First-principles data

Crystal & Symmetry & Method & Result & measured \\
\hline
monoclinic Ti$_3$Se$_4$ & C2/m & HSE & theoretical min. direct gap 0.50 eV & - \\
triclinic CuSeO$_4$·H$_2$O & P$\bar{1}$ & HSE & theoretical min. direct gap 4.33 eV & - \\
orthorhombic ordered Ba$_{0.5}$Sr$_{0.5}$Ga$_2$O$_4$ & Imm2 & HSE & theoretical min. direct gap 4.94 eV; theoretical band gap with SOC 4.94 eV & - \\
cubic Fr$_2$PuBr$_6$ & Fm$\bar{3}$m & r²SCAN+U & theoretical min. direct gap 1.37 eV; theoretical band gap with SOC 1.24 eV & - \\
monoclinic AcPuN$_2$Br & P2$_1$/m & HSE & theoretical min. direct gap 1.89 eV & - \\
monoclinic C$_6$H$_3$Li$_2$N$_3$O$_7$ & P2$_1$ & HSE & theoretical min. direct gap 4.43 eV; theoretical band gap with SOC 4.27 eV & - \\
rhombohedral In$_6$WO$_{12}$ & R$\bar{3}$ & GW (G0W0@r²SCAN) & theoretical min. direct gap 3.92 eV; QP renormalization factor Z$_{VBM}$ 0.74; renormalisation factor Z at the conduction-band minimum 0.83; theoretical band gap with SOC 3.76 eV; theoretical minimum direct band gap with spin-orbit coupling 3.92 eV & - \\
monoclinic Mg$_2$Se$_3$O$_8$ & C2/c & HSE & theoretical min. direct gap 5.46 eV; theoretical band gap with SOC 5.43 eV & - \\
monoclinic C$_4$H$_{12}$ORe & C2/c & r²SCAN+rVV10 & theoretical min. direct gap 2.18 eV; theoretical band gap with SOC 2.10 eV & - \\
TlCeSe2 & R-3m & HSE & theoretical min. direct gap 2.11 eV & - \\
Br8 Cs1 Fe2 Sr1 & P-1 & HSE & theoretical min. direct gap 1.25 eV & - \\
monoclinic Cs$_2$YP$_2$S$_7$ & C2 & HSE & theoretical min. direct gap 3.30 eV; theoretical band gap with SOC 3.29 eV & - \\
monoclinic CuP$_2$TeO$_8$ & P2$_1$/m & HSE & theoretical min. direct gap 4.14 eV; theoretical band gap with SOC 4.07 eV & - \\
orthorhombic NaLiZnH$_4$ & Cmcm & HSE & theoretical min. direct gap 4.70 eV; theoretical band gap with SOC 4.70 eV & - \\
monoclinic Na$_3$Np$_2$TaN$_6$ & C2/m & HSE & theoretical min. direct gap 0.71 eV & - \\
Cs2PaOCl5 & I4mm & r²SCAN+rVV10 & theoretical min. direct gap 3.65 eV; theoretical band gap with SOC 3.37 eV & - \\
monoclinic Cu$_2$NiO$_2$ & C2/c & HSE & theoretical min. direct gap 1.94 eV & - \\
monoclinic K$_3$YSb$_2$Se$_6$ & C2/m & r²SCAN+rVV10 & theoretical min. direct gap 1.76 eV; theoretical band gap with SOC 1.64 eV & - \\
monoclinic Ni$_2$PtS$_6$ & C2/m & HSE & theoretical min. direct gap 0.82 eV; theoretical band gap with SOC 0.57 eV; theoretical minimum direct band gap with spin-orbit coupling 0.82 eV & - \\
trigonal Cs$_3$SrMn$_2$Br$_9$ & P$\bar{3}$m1 & HSE & theoretical min. direct gap 4.93 eV & - \\
Ca2Mg(CO3)3 & P31c & GW (G0W0@r²SCAN) & theoretical min. direct gap 9.06 eV; QP renormalization factor Z$_{VBM}$ 0.80; renormalisation factor Z at the conduction-band minimum 0.85 & - \\
tetragonal Hf$_2$Pt$_2$GaSb & I$\bar{4}$2d & r²SCAN & theoretical min. direct gap 1.11 eV; theoretical band gap with SOC 1.00 eV & - \\
triclinic Tl$_2$SiS$_3$ & P$\bar{1}$ & HSE & theoretical min. direct gap 2.77 eV; theoretical band gap with SOC 2.52 eV; theoretical minimum direct band gap with spin-orbit coupling 2.61 eV & band gap = 2.6 eV \\
triclinic C$_{30}$H$_{34}$N$_8$O$_8$ & P$\bar{1}$ & HSE & theoretical min. direct gap 3.53 eV; theoretical band gap with SOC 3.52 eV & - \\
triclinic VS$_2$Br$_2$ & P$\bar{1}$ & HSE & theoretical min. direct gap 2.58 eV & - \\
orthorhombic Fr$_2$TiTe$_3$ & Cmcm & r²SCAN+rVV10 & theoretical min. direct gap 0.71 eV; theoretical band gap with SOC 0.66 eV; theoretical minimum direct band gap with spin-orbit coupling 0.66 eV & - \\
monoclinic Na$_2$LaPuSe$_4$ & P2/m & HSE & theoretical min. direct gap 2.48 eV & - \\
rhombohedral ordered BaSe$_{0.75}$S$_{0.25}$ & R$\bar{3}$m & HSE & theoretical min. direct gap 3.06 eV; theoretical band gap with SOC 2.70 eV; theoretical minimum direct band gap with spin-orbit coupling 2.91 eV & - \\
Ag2CuRhCl6 & P1 & HSE & theoretical min. direct gap 2.45 eV; theoretical band gap with SOC 2.21 eV & - \\
monoclinic InIrSe$_3$ & C2/m & HSE & theoretical min. direct gap 0.83 eV; theoretical band gap with SOC 0.73 eV; theoretical minimum direct band gap with spin-orbit coupling 0.82 eV & - \\
trigonal SrGeTeO$_6$ & P312 & HSE & theoretical min. direct gap 5.32 eV; theoretical band gap with SOC 5.14 eV; theoretical minimum direct band gap with spin-orbit coupling 5.31 eV & - \\
orthorhombic K$_2$Ag$_2$SnTe$_4$ & Fmm2 & HSE & theoretical min. direct gap 0.99 eV; theoretical band gap with SOC 0.99 eV; theoretical minimum direct band gap with spin-orbit coupling 0.99 eV & - \\